First-principles data

We ran r2SCAN on AlGe in P-1 and found that its shear modulus is 43 GPa and its Young's modulus is 106 GPa.
We ran r²SCAN+D4 on ZrNbTe in P4/nmm and found that its shear modulus is 32 GPa and its Young's modulus is 79 GPa.
We ran r2SCAN on HfTaP2 in Imm2 and found that its shear modulus is 109 GPa and its Young's modulus is 271 GPa.
We ran r2SCAN on ErScSeS2 in Pnma and found that its shear modulus is 38 GPa and its Young's modulus is 96 GPa.
We ran r2SCAN on Mn5Fe2H12 in R3 and found that its shear modulus is 39 GPa and its Young's modulus is 96 GPa.
When MgBeTi2V2O8 in P21 is calculated with r²SCAN+U, the shear modulus is 77 GPa and the Young's modulus is 200 GPa.
When LaLu(BO3)2 in P-1 is calculated with r2SCAN, the shear modulus is 50 GPa and the Young's modulus is 128 GPa.
When RbCrVO3F3 in P3 is calculated with r²SCAN+U, the shear modulus is 23 GPa and the Young's modulus is 60 GPa.
When gamma′-vanadia is calculated with r²SCAN+rVV10, the shear modulus is 24 GPa and the Young's modulus is 60 GPa.
We ran PBEsol on Ca5Ge3 in I4/mcm and found that its shear modulus is 28 GPa and its Young's modulus is 69 GPa.
We ran r2SCAN on Hf2GeN4 in Fd-3m and found that its shear modulus is 140 GPa and its Young's modulus is 349 GPa.
We ran r2SCAN on Ba2Ta15O32 in R-3 and found that its shear modulus is 79 GPa and its Young's modulus is 201 GPa.
When Nd4Zn12PbSnGe4 in Pmm2 is calculated with r2SCAN, the shear modulus is 48 GPa and the Young's modulus is 119 GPa.
When LiBa3CeMgCd4As7 in R3m is calculated with r2SCAN, the shear modulus is 31 GPa and the Young's modulus is 77 GPa.
When Pd4Ag3Hg in Pmmm is calculated with r2SCAN, the shear modulus is 30 GPa and the Young's modulus is 84 GPa.
When La3ZnTiS7 in P63 is calculated with r2SCAN, the shear modulus is 28 GPa and the Young's modulus is 72 GPa.